SrPd2In (space group P63/mmc) by SevenNet-l3i5 (machine-learned potential) => K0 50 GPa
BiGaIr2Nb2 (space group I-42d) by r2SCAN meta-GGA => K0 176 GPa
Co4Cu3 (space group I4/mmm), on the lattice of Co4Pt3 by DFT (PBEsol) => K0 82 GPa
BaIr2In5 (space group Immm) by MACE-MPA-0 (machine-learned potential) => K0 57 GPa
Ni6PtPd (space group Cm) by EAM (force field) => K0 192 GPa
C3Ge12Sn (space group Pm) by PET-OMat-S (machine-learned potential) => K0 72 GPa
AsS3Sc3 (space group P2_1/m) by DFT (PBEsol) => K0 81 GPa
C4SiTa2Ti (space group P3m1) by DFT (PBEsol) => K0 200 GPa
InMn2PbPd4 (space group R-3m) by DFT (PBEsol) => K0 140 GPa
Cu3PS4 (space group P-43m) by r2SCAN meta-GGA => K0 88 GPa
Fe4Hf3In (space group R-3m) by MACE-MPA-0 (machine-learned potential) => K0 138 GPa
Hf3N4Y (space group P6_3/mmc) by r2SCAN meta-GGA => K0 242 GPa
Co2Pt5Sn (space group I4/mmm) by DFT (PBEsol) => K0 235 GPa
B4HfTi2 (space group Immm) by DFT (PBEsol) => K0 235 GPa
Tl4MoS4 (space group P-43m) by MACE-MPA-0 (machine-learned potential) => K0 16 GPa
EuCd (space group Pnma) by PET-OMat-S (machine-learned potential) => K0 26 GPa
CoGa4PtSc2 (space group Amm2) by MACE-MPA-0 (machine-learned potential) => K0 113 GPa
H12N3OPSi6 (space group R3m) by rVV10 => K0 12 GPa
SiSn (space group P-4m2) by DFT (PBEsol) => K0 61 GPa
B4Cu2Mo (space group Immm) by PET-OMat-S (machine-learned potential) => K0 210 GPa
perovskite MgGeO3 (space group Pnma) by r2SCAN meta-GGA => K0 217 GPa; vs expt.: bulk modulus = 229 GPa (perovskite)
Ni3Pt5 (space group R-3m) by EAM (force field) => K0 234 GPa
CoIr2V (space group Pmmn) by PET-OMat-S (machine-learned potential) => K0 268 GPa
CdClSbSe2 (space group C2/m), in the CdSbS2Cl lattice by DFT (PBEsol) => K0 62 GPa
CdInPS (space group R3m) by PET-OMAD-S (machine-learned potential) => K0 60 GPa
Sr2AgAuBi2 (space group P-4m2) by DFT (PBEsol) => K0 48 GPa
Ba2Pd3 (space group R-3m) by MACE-MPA-0 (machine-learned potential) => K0 37 GPa
BaGeO6Os (space group P-31c) by MACE-MPA-0 (machine-learned potential) => K0 86 GPa
As3Ga4Sb (space group P6_3mc) by PET-OMat-S (machine-learned potential) => K0 51 GPa
CoFe4Ga5 (space group P4/mmm) by SevenNet-l3i5 (machine-learned potential) => K0 134 GPa
Li2Rb2S4Zr (space group P1) by MACE-MPA-0 (machine-learned potential) => K0 16 GPa
BaLa4Sr4 (space group I4/mmm) by SevenNet-l3i5 (machine-learned potential) => K0 21 GPa